DFT results

[r2SCAN] added bromine atom in amorphous WSi₂, average over simulation cells (remark: not checked against measurements; leaves out a cell with no converged saddle; a learned potential made the glass): zero-point energy correction to the activation energy for permeation, Br₂(g) reference = 0.02 eV